- Ru (P63/mmc, hexagonal), free-standing 1.17 nm thick (10-10) film, 10-atomic-layer film at 300 K, current flow parallel to [1-210], two Ru-terminated surfaces with a first interlayer distance of 0.78 Å as cleaved, 8.7 ordered O adatoms per nm² on the upper one, from atomic-sphere projection weights: r²SCAN (remark: magnetic here, unlike the bulk, perhaps spuriously; functionals differ widely on its moments) ballistic conductance projected onto layer 6 from the top, normalized to the total 8.4 %, ballistic conductance projected onto layer 7 from the top, normalized to the total 7.7 %, ballistic conductance projected onto layer 8 from the top, normalized to the total 9.6 %, ballistic conductance projected onto layer 9 from the top, normalized to the total 10.1 %, ballistic conductance projected onto layer 10 from the top, normalized to the total 11.4 %
- elementary step RhH(PF3)4* → Rh(PF3)4* + H* at the Al/Rh-terminated (110) surface of RhAl: harmonic transition-state theory on rev-vdW-DF2 (remark: this method missed its lab check on barriers; further bonds break past the saddle) decadic logarithm of the forward rate coefficient in s⁻¹ at 200 °C 10.8, decadic logarithm of the forward rate coefficient in s⁻¹ at 300 °C 11.1, decadic logarithm of the forward rate coefficient in s⁻¹ at 400 °C 11.3, common logarithm of the rate constant of the back reaction in s⁻¹ per site, at 300 °C and unit coverages -0.8, log10 of the reaction probability per incident gas molecule at 300 °C -1.9
- Ga_Se defect in a free-standing 2H-MoSe2 monolayer: HSE (remark: such sites, shapes and spins missed their lab check) net magnetic moment from spin at q = +1 0.0 μ_B, distance from Ga to the nearest Mo atom, charge state q = +1 3.36 Å, Bader partial charge on the Ga atom, cell charge +1 0.50 e, net magnetic moment from spin at q = 0 3 μ_B, distance from Ga to the nearest Mo atom, charge state q = 0 2.76 Å, Bader partial charge on the Ga atom, cell charge 0 0.32 e
- Si-site B at the (110) twin boundary in NiSi (MnP structure type), 1 solute atom per 0.68 nm²: GGA-PBEsol (remark: not checked against measurements; the fracture surfaces are metastable) Rice-Wang change in cleavage work per impurity atom (negative when embrittling), impurity at its minimum-energy site on either cleaved surface -0.28 eV
- bare W(110) versus amorphous Si3N4 with surface densities of 4.3 nm⁻² NH2 and 4.3 nm⁻² NH, initial uptake of bis(tert-butylimido)bis(dimethylamido)molybdenum after the inhibitor (dimethylamino)trimethylsilane (100 Pa; a layer with a one-molecule gap in each cell wherever it stays), precursor partial pressure 10 Pa: transition-state theory on optB88-vdW//r²SCAN+rVV10 (no better than guessing on published processes) (remark: r2SCAN+rVV10 missed its lab check on sticking probabilities; first steps on ideal surfaces, not a film's selectivity; one patch of a glass that a learned potential made; the slab has a lower form; this approach missed its lab check on selectivity; uptake on W(110) may be too high) log10 of the uptake selectivity for W(110) over Si3N4 (ratio of rates) at 150 °C 2.8, log10 of the uptake selectivity for W(110) over Si3N4 (ratio of rates) at 250 °C 4.0, log10 of the uptake selectivity for W(110) over Si3N4 (ratio of rates) at 350 °C 4.8
- Cu (fcc) sigma-9 (114)[1-10] symmetric tilt boundary containing S, 1 solute atom per 1.08 nm²: RPBE (remark: only its sign in r2SCAN was checked against measurements) solute-induced change in the work of separation per solute atom in the Rice-Wang model, solute staying where cleavage leaves it (negative = embrittling) -1.17 eV
- non-crystalline In–Ga–Zn oxide with [In]:[Ga]:[Zn] = 5:1:3, In atom (neighbours O at 2.10, 2.12, 2.13, 2.13 and 2.17 Å; nearest metal Zn at 2.94 Å; 2.32 Å from the defect) at an O vacancy (charge +2; the missing O was bonded to 2 In, 1 Ga and 1 Zn; nearest metals In at 2.3 Å, In at 2.3 Å, Zn at 2.5 Å, Ga at 2.9 Å and In at 3.3 Å): LAK on r²SCAN geometries (remark: such values missed their lab check, which had only other elements; a learned potential made the glass; the structure isn't a minimum in HSE06; includes a lasting rearrangement of the glass) QCC C_Q for In-115 255 MHz, η (EFG) 0.33
- bare W(110), reaction Ru(tmm)(CO)3 → C7H5O3Ru* + H* (by C-H scission; Ru(tmm)(CO)3 = tricarbonyl(trimethylenemethane)ruthenium) at a full inhibitor layer of acetylacetone (enol) (bound by Hacac → C5H7O2* + ½ H2; 2.7 per nm²), 1.48 nm² cell, gas at 10 Pa: transition-state theory on optB88-vdW//r²SCAN+rVV10 (remark: not checked against measurements; from a constrained structure, not a true saddle; the top may be a constrained point on the way into the layer; with estimated vibrations) common logarithm of the forward reaction rate coefficient (per second, from the adsorbed state) at 250 °C -15.2
- (0001) face of alpha-quartz SiO2 bearing 9.7 geminal silanols per square nanometer, etch step (*O)2Si(OH)2 + H2O(g) + NH3(g) → (*O)Si(OH)3 + *OH + NH3(g) (H2O breaking the Si-O back bond, with NH3 as the proton's relay), lateral cell size: 1.44 nm²: transition-state theory on HSE06-D3(BJ)//r²SCAN+rVV10 with a ωB97M-V cluster correction (remark: r2SCAN+rVV10 missed its lab check on barriers; the products lie above the transition state) log10 of the forward rate constant (s⁻¹) at 25 °C, starting from the adsorbed reactant -12.4, log10 of the forward rate constant (s⁻¹) at 250 °C, starting from the adsorbed reactant -2.3, log10 of the forward rate constant (s⁻¹) at 600 °C, starting from the adsorbed reactant 3.1
- InGaZnO4 (P2/m), vacancy of O next to a vacancy of Zn, with its cations ordered, on the O site with 2 Ga + 2 Zn neighbours at a mean 1.99 Å, net spin 0 μB at charge +2 and 1 μB at charge +1, in a metastable form at charge +2: HSE (remark: may be a broken-symmetry spin state; one charge is never the lowest (negative U); the carrier changes its orbital on the way; such barriers missed their lab check, and real ones can be far lower) ΔEb for electron capture, q = +2 (classical, from potential energy curves along the configuration coordinate) 1.11 eV
- non-crystalline In–Ga–Zn oxide with [In]:[Ga]:[Zn] = 2:3:1, O atom (neighbours Ga at 1.80 Å (which has 4 O), Ga at 1.98 Å (5 O), In at 2.16 Å (4 O); 3.56 Å from the defect) at an O vacancy (charge +1; the missing O was bonded to 1 In, 1 Ga and 1 Zn; nearest metals Ga at 1.7 Å, Zn at 2.0 Å, In at 2.1 Å, In at 3.2 Å and Zn at 3.5 Å): r²SCAN (remark: not checked against measurements; a learned potential made the glass; this form is never the stable one in HSE06) A_iso(¹⁷O) -31.2 MHz, ¹⁷O HFC tensor principal value of least magnitude -21.8 MHz, principal ¹⁷O HFCC (middle in magnitude) -21.9 MHz, oxygen-17 principal hyperfine parameter A of largest magnitude -50.0 MHz
- layered hexagonal (held flat) GaN with Hf on 12.5% of the cation sites and compensating vacancies on 4.17% of the cation sites, stress-free, one quasi-random Ga40Hf6N48 cell: GGA-PBEsol (remark: not checked against measurements) lattice constant a 3.358 Å, cell parameter c 4.697 Å
- Hacac adsorbed on Ru/Si-terminated CsCl-type RuSi(110), Hacac: acetylacetone (enol): optB88-vdW//rev-vdW-DF2 (remark: the same calculation in rev-vdW-DF2 missed its lab check on binding energies) Gibbs adsorption energy within the harmonic approximation at 200 °C and 10 Pa 0.57 eV, Gibbs adsorption energy within the harmonic approximation at 300 °C and 10 Pa 0.88 eV, Gibbs adsorption energy within the harmonic approximation at 400 °C and 10 Pa 1.19 eV
- a-Al2O3 surface terminated by OH (7.2 nm⁻²), with Ru(PhEt)(Et-chd) anchored through Ru to the O of a surface O-H group whose H has moved to the Et-chd ligand, reaction Ru(PhEt)(Et-chd·H)* + H2 → RuH(PhEt)(Et-chd·H)* + H* (with that H on an atom that held the fragment), 1.11 nm² periodic slab model: r²SCAN+rVV10 (remark: one patch of a glass that a learned potential made; the reference surface relaxed to a lower form; the slab has a lower form; the surface rearranged as it relaxed) dTS(H–O) of the bond formed in the reaction 2.14 Å, dTS(Ru–H) of the bond formed in the reaction 2.60 Å, interatomic H–H distance at the TS for a bond that breaks 0.76 Å, minimum possible magnitude of the transition state's imaginary frequency 193 1/cm
- gaseous Mo(O)HCl⁺, quartet, rearranged, cation of: chlorohydridooxomolybdenum: ωB97X-D3(BJ) r(Mo-O) 1.786 Å, r(Mo-H) 2.650 Å, r(Mo-Cl) 2.174 Å
- bare RuAl(110), Ti atom (bonded to 4 N, and to Al of the surface) of intact adsorbed Ti(NMe2)4, coverage 1.00 per nm²: r²SCAN+rVV10 minimum Ti–N bond length 1.95 Å, maximum Ti–N bond length 2.06 Å, adsorbate–substrate bond distance d(Ti–Al) 3.01 Å, Δz above the uppermost heavy atom of the adsorbate-free surface 2.7 Å
- [Fe(OH)2(H2O)4]⁺ dissolved in water, distorted octahedral, sextet: B3LYP-D4/C-PCM with no outer waters Fe–OH bond length 1.866 Å, shortest Fe–O(aqua) bond length 2.157 Å, d_max(Fe–OH2) 2.218 Å
- germanium (100) surface, 2×1 dimer reconstruction, with one hydrogen atom on each dimer atom, reaction Ge-H* + SiMe3(NMe2) → Ge-NMe2* + SiHMe3 (SiMe3(NMe2) = (dimethylamino)trimethylsilane), 1.28 nm² periodic slab model: optB88-vdW//r²SCAN+rVV10 (remark: not checked against measurements) reaction energy to the adsorbed products, relative to the separated reactants -0.05 eV, reaction energy between isolated reactants and isolated products 0.25 eV, desorption energy E_des of the gas-phase product 0.30 eV
- wurtzite AlN co-doped with Mg on 2.08% of cation sites and O on 2.08% of anion sites, fully relaxed Al47MgN47O supercell, one special quasi-random structure: r²SCAN+rVV10 low-frequency dielectric constant for E ⊥ c, clamped cell 7.73, κ33 (static, fixed strain) 9.17
- bare amorphous HfO2, reaction Hf* + 2 BBr3(g) → [2 B in Hf's place, with 2 Br adsorbed]* + HfBr4(g) at a top Hf atom (originally bonded to 5 O), 1.19 nm² cell: RPBE//r²SCAN+rVV10 (remark: not checked against measurements; one patch of a glass that a learned potential made; the new atom lies far from the old one's site) reaction energy ΔE of the surface conversion -3.96 eV
- amorphous Si3N4 with 4.3 NH2 and 4.3 NH per nm², reaction N-H* + SiHCl3 → N-SiHCl2* + HCl, 1.16 nm² cell, gas at 10 Pa: transition-state theory on optB88-vdW//r²SCAN+rVV10 (remark: r2SCAN+rVV10 missed its lab check on sticking probabilities; its edge-sharing tetrahedra may be unusually reactive; one patch of a glass that a learned potential made; the adsorbed by-product has given its proton to another atom; the slab has a lower form) log10 of the reverse rate constant in s⁻¹ at 250 °C 7.5
- vapor-phase elimination of atomic Br from SiH2FBr to give SiH2F: PBE0-D3(BJ)//ωB97X-D3(BJ) (remark: not checked against measurements) bond dissociation energy D_0 4.06 eV
- bare (100) face of TiN, reaction HfCl4 → HfCl3* + Cl* at a full inhibitor layer of butylphosphonic acid (bound by BuPO3H2 → PC4H10O3* + ½ H2; 5.6 per nm²), 1.78 nm² periodic slab, gas held at 10 Pa: transition-state theory on r²SCAN+rVV10 (remark: not checked against measurements; from a constrained structure, not a true saddle; its electronic state is in doubt; the final products' energy is unknown; with estimated vibrations) log10 of the net rate per site in s⁻¹ at 150 °C, ignoring competing reactions -88.5, log10 of the net rate per site in s⁻¹ at 250 °C, ignoring competing reactions -71.8, log10 of the net rate per site in s⁻¹ at 350 °C, ignoring competing reactions -60.4
- non-crystalline In–Ga–Zn oxide with [In]:[Ga]:[Zn] = 1:1:2, O atom (bonded to 1 Ga and 2 Zn; 3.45 Å from the defect) at interstitial H (charge -1; as a hydroxyl; nearest metals Zn at 2.4 Å, Ga at 2.6 Å, Ga at 2.7 Å, Zn at 3.0 Å and Ga at 3.0 Å): r²SCAN (remark: such values missed their lab check; a learned potential made the glass; metals trap two of the electrons, and in HSE06 such forms are almost never as stable as charge +1) ¹⁷O quadrupole coupling constant (C_Q) 5.86 MHz, η (EFG) 0.66